DFT results

t-HfO2 (101) slab in vacuum (P42/nmc, 3 cation layers), indexed on a 3.6 × 3.6 × 5.2 Å cell, bare | r²SCAN on r²SCAN+rVV10 geometries (remark: not checked against measurements; it may have no barrier to the lower form; only metastable) | surface formation energy (mean of both faces) 1.3 J/m² | ΔE vs. bulk monoclinic (P21/c) 754.5 meV per cation | magnitude of the vacuum potential step across the slab 0.00 eV
brookite TiO2(001) (Pbca, free-standing slab, 6 cation layers), indexed on a 9.2 × 5.4 × 5.1 Å cell, with 1 × (3 O replaced by 2 N) on each face per 50 Å² cell | one-shot HSE06 on r²SCAN+rVV10 orbitals and geometries (remark: not checked against measurements) | surface formation energy (mean of both faces, relative to the crystal and free NH3 and H2O at 0 K) 2.3 J/m² | substitution energy relative to the bare film per 3 O replaced with 2 N, with NH3 as reactant and H2O as product (negative if favourable) 4.165 eV | ionization energy shift with respect to the bare film (referenced to the bulk band edge, average of both faces) -0.07 eV
β-Ga2O3 film (C2/m phase, (100) orientation, free-standing, 6 cation layers), indexed on a 12.2 × 3.0 × 5.8 Å cell, 2×1 cell, with 5 H2O taken up on each face per 35 Å² cell | r²SCAN on r²SCAN+rVV10 geometries (remark: the same calculation in r2SCAN+rVV10 missed its lab check) | surface formation energy (mean of both faces, relative to the crystal and free H2O at 0 K) -0.9 J/m² | mean H2O uptake energy per molecule, relative to the adsorbate-free film (negative if downhill) -0.703 eV
nonpolar o-phase (Pbcn) ZrO2 (010) film with 6 layers of metal ions and vacuum on both sides, indexed on a 5.0 × 5.6 × 5.2 Å cell, with 1 H2O taken up on each face per 26 Å² cell | r²SCAN on r²SCAN+rVV10 geometries (remark: the same calculation in r2SCAN+rVV10 missed its lab check; the Pbcn crystal isn't quite a minimum; it may have no barrier to the lower form; only metastable) | surface formation energy (mean of both faces, relative to the crystal and free H2O at 0 K) 0.6 J/m²
free-standing (101)-cut membrane of rutile-structured SnO2 (P42/mnm) comprising 2 cationic layers, bare | LDA on r²SCAN+rVV10 geometries (remark: not checked against measurements) | surface formation energy (mean of both faces) 1.7 J/m² | total energy minus that of the bulk rutile (P42/mnm) phase 1429.0 meV per cation | magnitude of the vacuum potential step across the slab 0.00 eV
a free-standing (010) film of 4 cation layers cut from antipolar orthorhombic (Pbca) Hf0.5Zr0.5O2, indexed on a 10.0 × 5.2 × 5.1 Å cell, Hf and Zr in alternate planes, bare | one-shot HSE06 on r²SCAN+rVV10 orbitals and geometries (remark: not checked against measurements; it may have no barrier to the lower form; only metastable) | surface formation energy (mean of both faces) 1.6 J/m² | ΔE vs. bulk monoclinic (P21/c) 691.8 meV per cation
free-standing 6-cation-layer film of hexagonal P-3m1 La2O3 with (01-11) faces, indexed on a 3.9 × 3.9 × 6.1 Å cell, 2×1 cell, with 3 × (O replaced by 2 F) on each face per 55 Å² cell | r²SCAN+rVV10 (remark: not checked against measurements) | surface formation energy (mean of both faces, relative to the crystal and free HF and H2O at 0 K) -1.6 J/m² | energy relative to the bulk hexagonal (P-3m1) phase and free HF and H2O at 0 K -459.6 meV per cation | substitution energy per O replaced with 2 F, relative to the clean slab, with HF as reactant and H2O as by-product (negative if exothermic) -2.900 eV | magnitude of the vacuum potential step across the slab 0.00 eV | ionization energy shift with respect to the bare film (referenced to the bulk band edge, average of both faces) 1.28 eV
Ti in #194, (1 1 -2 11) facet, unreconstructed, vicinal to (0001) | r²SCAN+rVV10 on rescaled PBEsol geometries (remark: not checked against measurements; run without spin, though a magnetic state lies lower) | surface formation energy 2.5 J/m²